[derived from AMSET without the carriers' screening of phonons (r2SCAN's bands fitted to HSE06's, with spin-orbit coupling), and from the phonons' Boltzmann equation (r2SCAN+rVV10)] rhombohedral dibismuth tritelluride, temperature: 300: maximum p-type thermoelectric figure of merit at 600 K (κL scaled from 300 K) = 0.66
[derived from AMSET without the carriers' screening of phonons (r2SCAN's bands fitted to HSE06's, with spin-orbit coupling), and from the phonons' Boltzmann equation (r2SCAN)] AgCu2PSe4 [I-42m], temperature: 300: maximum p-type thermoelectric figure of merit at 600 K (κL scaled from 300 K) = 1.76
[derived from AMSET without the carriers' screening of phonons (r2SCAN's bands fitted to HSE06's, with spin-orbit coupling), and from the phonons' Boltzmann equation (r2SCAN)] Tl2CuCdScTe4 [Cm]: maximum p-type thermoelectric figure of merit at 600 K (κL scaled from 300 K) = 1.07
[derived from AMSET without the carriers' screening of phonons (r2SCAN's bands fitted to HSE06's, with spin-orbit coupling), and from the phonons' Boltzmann equation (r2SCAN+rVV10)] Lu3Au3Sb4 [I-43d], temperature: 300: maximum p-type thermoelectric figure of merit at 600 K (κL scaled from 300 K) = 2.38
[derived from AMSET without the carriers' screening of phonons (r2SCAN's bands fitted to HSE06's, with spin-orbit coupling), and from the phonons' Boltzmann equation (r2SCAN+rVV10)] Cu2SiTe3 [Cmc21], temperature: 300: maximum p-type thermoelectric figure of merit at 600 K (κL scaled from 300 K) = 0.5
[derived from AMSET without the carriers' screening of phonons (r2SCAN's bands fitted to HSE06's, with spin-orbit coupling), and from the phonons' Boltzmann equation (r2SCAN)] Ag3Cu3P2S8 [P1]: maximum p-type thermoelectric figure of merit at 600 K (κL scaled from 300 K) = 0.68
[derived from AMSET without the carriers' screening of phonons (r2SCAN's bands fitted to HSE06's, with spin-orbit coupling), and from the phonons' Boltzmann equation (r2SCAN+rVV10)] MgTe2 [Pbca], temperature: 600, bands: hse06, carriers: holes, doping: 19: maximum p-type thermoelectric figure of merit at 600 K (κL scaled from 300 K) = 0.49
[derived from AMSET without the carriers' screening of phonons (r2SCAN's bands fitted to HSE06's, with spin-orbit coupling), and from the phonons' Boltzmann equation (r2SCAN)] silver indium ditelluride (AgInTe2) [I-42d], temperature: 300: maximum p-type thermoelectric figure of merit at 600 K (κL scaled from 300 K) = 0.76
[derived from AMSET without the carriers' screening of phonons (r2SCAN's bands fitted to HSE06's, with spin-orbit coupling), and from the phonons' Boltzmann equation (r2SCAN+rVV10)] HgZnSn2P4 [I-42m], temperature: 600, bands: hse06, carriers: holes, doping: 19: maximum p-type thermoelectric figure of merit at 600 K (κL scaled from 300 K) = 0.47
[derived from AMSET without the carriers' screening of phonons (r2SCAN's bands fitted to HSE06's, with spin-orbit coupling), and from the phonons' Boltzmann equation (r2SCAN)] Ca6Sn2NH [Fm-3m], temperature: 600, bands: hse06, carriers: holes, doping: 19: maximum p-type thermoelectric figure of merit at 600 K (κL scaled from 300 K) = 0.59
[derived from AMSET without the carriers' screening of phonons (r2SCAN's bands fitted to HSE06's, with spin-orbit coupling), and from the phonons' Boltzmann equation (r2SCAN)] SrNb2Se4 [Pbcm], temperature: 300: maximum p-type thermoelectric figure of merit at 600 K (κL scaled from 300 K) = 0.34
[derived from AMSET without the carriers' screening of phonons (r2SCAN's bands fitted to HSE06's, with spin-orbit coupling), and from the phonons' Boltzmann equation (r2SCAN)] HgZnTe2 [I-42d], temperature: 300: maximum p-type thermoelectric figure of merit at 600 K (κL scaled from 300 K) = 0.86
[derived from AMSET without the carriers' screening of phonons (r2SCAN's bands fitted to HSE06's, with spin-orbit coupling), and from the phonons' Boltzmann equation (r2SCAN)] chalcopyrite BeSnAs2 [I-42d]: maximum p-type thermoelectric figure of merit at 600 K (κL scaled from 300 K) = 0.15
[derived from AMSET without the carriers' screening of phonons (r2SCAN's bands fitted to HSE06's, with spin-orbit coupling), and from the phonons' Boltzmann equation (r2SCAN+rVV10)] In3AsSe6 [P-1]: maximum p-type thermoelectric figure of merit at 600 K (κL scaled from 300 K) = 0.56
[derived from AMSET without the carriers' screening of phonons (r2SCAN's bands fitted to HSE06's, with spin-orbit coupling), and from the phonons' Boltzmann equation (r2SCAN+rVV10)] Bi2Nb3Te5 [I-43m], temperature: 600, bands: hse06, carriers: holes, doping: 19: maximum p-type thermoelectric figure of merit at 600 K (κL scaled from 300 K) = 0.94